When a two-dimensional (2D) nanosheet of trigonal TiSeTe (space group P3m1) (3 layers) is calculated with PBE+D3(BJ), the energy of cleavage is 0.60 J/m^2.
When the (10-10) face of hexagonal CoCu (space group P63/mmc) (8.6 Å film) is calculated with PBE, the surface energy γ is 1.75 J/m^2.
When the neutral zirconium vacancy (VZr) in D019 ZrNi3 (space group P63/mmc) (24-atom cell, Ni-rich) is calculated with MACE-MPA-0 (machine-learned potential), the ΔEf is 2.59 eV.
We ran PBE0@PBE on a neutral Ga-on-Al antisite (site 4 of 4) in YGaAl4N6 (space group Cm) (36-atom cell) and found that its theoretical largest eigenvalue gap in the neighborhood of the Fermi level is 4.645 eV and its theoretical E_LUMO − E_HOMO is 4.645 eV.
We ran WC on Zr3CN2 (space group Immm) (remark: doubtful: it includes the strain energy of another functional's geometry) and found that its mixing enthalpy with respect to Fm-3m ZrN and Fm-3m ZrC is -38.46 meV/atom.
When the (101) face of tetragonal KFe2As2 (space group I4/mmm) (3.6 Å film) is calculated with PBE, the mean NN distance is 2.539 angstrom, the film thickness (nucleus to nucleus) is 2.642 angstrom and the shortest interatomic distance is 2.327 angstrom.
When silicon substituting for gallium (SiGa) (site 1 of 6) in trigonal Ga6P2As3Sb (space group P3m1) (1 in 18) is calculated with PBEsol, the lattice parameter a is 3.996 angstrom, the cell length c is 19.71 angstrom, the ⟨d⟩ from the doped site to its 4 NNs is 2.394 angstrom and the volumetric strain based on volume per atom is -0.087 %.
Measurements on Si0.5Ge0.5 (alloy, amorphous) find an optical gap of 1.43 eV (film, hydrogenated a-Si,Ge:H, about 50 at.% Ge, magnetron sputtered, Tauc plot). When the (110) face of zinc blende Si0.5Ge0.5 (9.9 Å film, hydrogen-capped) is calculated with PBE, the theoretical electronic band gap is 1.11 eV.